First-principles data

- gas-phase formation of SiBr₃CH₂CH₃ and Al(C₂H₅)₂Br from SiBr₄ and Al(C₂H₅)₃ via ligand exchange: r²SCAN-D4//ωB97X-D3(BJ) (remark: not checked against measurements) ΔH‡(298 K) relative to separated reactants on the singlet surface 71.6 kJ/mol
- amorphous InGaZnO4 with 6.9 OH per nm², O atom (in a molecule with no bond to the surface; bonded to H and O; donating an H bond to O; one of 2 alike) of intact adsorbed H2O2, coverage 0.86 per nm²: HSE06 ΔSCF on r²SCAN+rVV10 geometries (remark: not checked against measurements; one small patch, and a learned potential made the glass; the surface is metastable, as it has a lower form; less sure, as electrons probably drifted into a level that the hole pulls down) O 1s binding energy shift relative to the O atom bonded to H and O in gas-phase H₂O₂ -2.81 eV
- amorphous In-Ga oxide (In:Ga = 1:1), In atom (with a share of the trapped electrons; neighbours O at 2.12 and 2.22 Å; nearest metal Ga at 3.09 Å; 2.48 Å from the defect) at an O vacancy holding one H (charge -1; as H on metal; the missing O was bonded to 2 In and 1 Ga; nearest metals Ga at 1.9 Å, In at 2.3 Å, In at 2.5 Å, In at 3.6 Å and Ga at 3.7 Å): DFT-r2SCAN (remark: not checked against measurements; a learned potential made the glass; it may ionize in a larger cell; metals trap two of the electrons, and in HSE06 such forms are almost never as stable as charge +1; without the cell's charged background, about 0.2 eV higher per unit of positive charge; with the core hole its sign may differ) In 1s XPS binding energy shift (initial-state approximation) referenced to the mean of all In sites in the defect-free film -0.15 eV, In 1s binding energy shift in the initial-state approximation, relative to the same atom without the defect -0.43 eV
- 3C-SiC (F-43m), Siᵢ, 3C polytype, charge +3, spin 1/2, about C3v symmetry, nucleus: Si with 4 C at 1.82 to 1.83 Å and 6 Si at 2.38 to 2.40 Å, part of the defect and with the most spin: r²SCAN on HSE06 geometries (remark: the cell is far too small for this state) integrated spin magnetization in the atom's Voronoi volume 0.033 electrons
- amorphous In-Ga-Zn-O (In:Ga:Zn = 2:3:1), O atom (bonded to 2 In, 1 Ga and 1 Zn; to 1 In, 1 Ga and 1 Zn without the defect; 3.08 Å from the defect) at an O vacancy holding one H (charge +1; as H on metal; the missing O was bonded to 1 In, 1 Ga and 2 Zn; nearest metals Zn at 1.9 Å, Zn at 2.0 Å, Ga at 2.1 Å, In at 2.4 Å and In at 3.3 Å): DFT-r2SCAN (remark: not checked against measurements; a learned potential made the glass; without the cell's charged background, about 0.2 eV higher per unit of positive charge; with the core hole its sign may differ) O 1s XPS binding energy shift (initial-state approximation) referenced to the mean of all O sites in the defect-free film -0.25 eV, O 1s binding energy shift in the initial-state approximation, relative to the same atom without the defect 0.07 eV
- the reaction AlH3Cl* → AlH2Cl* + H* on Al/Cu-terminated θ-CuAl2(101): optB88-vdW//rev-vdW-DF2 (remark: the same calculation in rev-vdW-DF2 missed its lab check) activation barrier relative to the adsorbed reactant 0.28 eV
- polar orthorhombic (Pca21) Hf0.75Zr0.25O2 with Ge on 3.12% of the cation sites, stress-free, one quasi-random Hf23Zr8GeO64 cell, uniform polarization reversal with the polar and spacer layers swapping roles: DFT (LDA) (remark: not checked against measurements) energy of the polarization-reversed state with respect to the starting state, for a fixed dopant arrangement -1.2 meV per formula unit, ½ΔP on switching, c-axis component 53.3 μC cm⁻²
- R3m InGaZnO₄ with 11.1% of the In atoms replaced by Y (1.4×10²¹ cm⁻³), crystalline, separate Ga and Zn layers, periodic dopants (q = 0), undoped r2SCAN cell, w/o SOC: DFT-r2SCAN (remark: not checked against measurements) VBM shift upon doping, with host-core alignment -0.008 eV, spectral weight retained by the valence band edge 99 %, Y character at the top of the valence band 0.1 %, EC(doped) − EC(undoped) with the host cores aligned 0.139 eV, spectral weight retained by the conduction band edge 95 %, Y character of the CBM 0.9 %
- single Ni adatom on 1L-WS₂: r²SCAN+rVV10 (remark: this method missed its lab check on barriers) lowest hopping diffusion barrier 0.977 eV
- O vacancy with added H near the interface of monoclinic HfO₂(001) on amorphous SiO₂, defect depth 1.5 Å from interface 1, host m-HfO₂: TASK (remark: one site in one model; the defect moves or rebonds away from this site; includes a wider rearrangement of the stack; the same calculation in HSE06 missed its lab check) trap energy above the monoclinic HfO₂ valence band, +1/-1 transition 4.08 eV
- H₂O₂ + GeF(OH)₂(GeH₃) → H₂O + GeF(OH)₂(OGeH₃) (in water), undissociated solutes at 1 mol L⁻¹ in pure water, no explicit solvent molecules: ωB97M-V/C-PCM//B3LYP-D4 (remark: checked against only a few measurements) reaction free energy at 25 °C -355.9 kJ/mol
- Si interstitial near the SiO₂/Si₃N₄ interface, 6.6 Å into the amorphous Si3N4 from interface 2, bonded to 4 N at charge +4, bonded to 1 H + 2 N + 1 Si at charge -2, Fermi level at the VBM of amorphous Si3N4, against Si: DFT-r2SCAN (remark: one site in one model; includes a wider rearrangement of the stack; the defect moves or rebonds away from this site; not converged with the cell's size; its depth differs with its charge; not checked against measurements) defect formation energy in charge state -2 5.21 eV
- amorphous HfO2 with 6.7 F per nm², surface Hf atom (bonded to 3 O and 3 F; 2.7 Å below the adsorbate-free surface's top heavy atom) beside intact adsorbed H2O2, coverage 0.84 per nm²: HSE06 ΔSCF on r²SCAN+rVV10 geometries (remark: its lab check passed, but had no case like this; one small patch, and a learned potential made the glass; the surface is metastable, as it has a lower form; a bond of the surface opens; less sure for a transition metal in a compound) ΔEB(Hf 4f7/2) relative to the substrate line 0.92 eV
- gas-phase dissociative ionization e⁻ + MgCp2(OH2) → MgCp(OH2)⁺ + Cp + 2 e⁻: PBE0-D3(BJ)//ωB97X-D3(BJ) (remark: not checked against measurements) thermodynamic threshold (T = 0 K) 8.29 eV
- reaction CoCp(CO)2* → Co(CO)2* + (Cp)* on Co/Si-terminated CoSi(100) precovered with 5.1 I per nm², A = 1.56 nm²: harmonic transition-state theory on rev-vdW-DF2 (remark: this method missed its lab check on clean surfaces' barriers; DFT didn't follow the whole path; may be too fast, as any rise to the separated fragments isn't counted) log10 k_fwd (s⁻¹) at 200 °C -1.2, log10 k_fwd (s⁻¹) at 300 °C 1.3, log10 k_fwd (s⁻¹) at 400 °C 3.1, common logarithm of the reaction probability per surface collision from the gas phase at 300 °C, layer blocking not included -13.6
- C_O + H near the interface of amorphous Al₂O₃ on amorphous InGaZn₄O₇, at a depth of 0.3 Å in amorphous Al₂O₃ from interface 1: TASK (remark: one site in one model; a metastable level in HSE06; the passivant doesn't stay bonded at the defect; includes a wider rearrangement of the stack; an unsure charge correction; the same calculation in HSE06 missed its lab check) +6/+5 trap level above the valence band edge of amorphous InGaZn₄O₇ 0.95 eV
- rhombohedral AlLaO₃, Fe_Al: r²SCAN with HSE06 band edges (remark: this method missed its lab check on levels) zero-phonon line energy E_ZPL for capture of a hole by the defect with charge -1 3.89 eV, Franck-Condon shift dFC for capture of a hole by a center of charge -1 0.95 eV, mean energy of the phonons coupled to hole capture by a centre of charge -1 76 meV, lower-bound Huang-Rhys factor for capture of a hole by the defect with charge -1 12.5, ΔEb (classical, nonradiative hole capture, q = -1) 2.30 eV, PL FWHM (300 K, hole capture, initial charge -1) 0.67 eV
- stibnite Sb₂S₃ (Pnma), Cd_Sb, Wyckoff position 4c, coordinated by 6 S at an average distance of 2.84 Å, most favourable growth conditions, Δμ_Cd = -1.57 eV and Δμ_Sb = -0.8 eV relative to the elemental phases: r²SCAN+rVV10 with HSE06 band edges (remark: not checked against measurements) formation energy (charge +1, Fermi level at VBM) 0.28 eV, formation energy (charge -1, Fermi level at VBM) 1.23 eV, defect formation energy E^f for a mid-gap Fermi level 0.31 eV
- zincite (ZnO), Te_O, charge +1, spin 1/2, about C1 symmetry, nucleus: Zn with 3 O at 1.94 to 1.95 Å and 1 Te at 2.64 Å, 2.64 Å from the atom with the most spin: PBEsol on HSE06 geometries eQV_zz/h (⁶⁷Zn) 34.0 MHz, integrated spin magnetization in the atom's Voronoi volume 0.056 electrons
- Ti (P6₃/mmc), Rh_Ti: DFT-r2SCAN (remark: not checked against measurements) Rh defect formation energy (reference: elemental bulk Rh) -0.93 eV
- crystalline BAs (F-43m) containing 6.25 Mg_B impurities per hundred B sites (2.3×10²¹ cm⁻³), neutral dopants in a periodic supercell, undoped r2SCAN lattice parameters, without SOC: TASK on r²SCAN geometries (remark: not checked against measurements) number of free holes contributed by each dopant atom 1
- 4H-SiC (P63mc) with Ti on 1.56% of the C sites (7.6×10²⁰ cm⁻³), periodic array of neutral dopants, site beside 4 Si (quasi-cubic), at the undoped r2SCAN lattice, site symmetry m, no spin-orbit coupling: DFT-r2SCAN (remark: not checked against measurements) E(lowest split CBM level, doped) − E_CBM(undoped) -0.047 eV, spectral weight (split conduction band edge, lowest level) 51 %, energy of the second-lowest split conduction-band-edge level in the doped crystal relative to the undoped edge 0.052 eV, CB-edge spectral weight in the 2nd-lowest split level 8 %, ΔE on doping (3rd-lowest sublevel of the split CB edge) 0.371 eV, spectral weight of the third-lowest level of the split bottom of the conduction band 19 %
- surface reaction MoO₂Cl₂_ads → MoOCl₂_ads + O_ads on Mo(321) with 16.2 × 10¹⁴ cm⁻² of preadsorbed B, A = 1.11 nm²: harmonic transition-state theory on RPBE//rev-vdW-DF2 (remark: it may split as it lands; the search may have missed a lower arrangement of the layer; may be too fast, as any rise to the separated fragments isn't counted) log10 k_fwd (s⁻¹) at 200 °C -1.5, log10 k_fwd (s⁻¹) at 300 °C 1.0, log10 k_fwd (s⁻¹) at 400 °C 2.8
- Pb(C₄H₁₀NS)₂(s) (C₄H₁₀NS = CN(C)CC[S-], SMILES), molecular solid, space group P212121, 4 formula units in the primitive cell: r²SCAN-D4//rev-vdW-DF2 (remark: the same calculation in rev-vdW-DF2 missed its lab check on differences between like compounds) E_sub (no ZPE or thermal corrections) 119.5 kJ/mol, ΔH_subl at T = 298 K 115.9 kJ/mol, ΔE_disp (D4 part of the static sublimation energy) 65.8 kJ/mol